Within HSE06, BaSrCo3O5 (Amm2) (remark: doubtful: the cell isn't fully relaxed) is found to have a volume of 14.2 Å³/atom.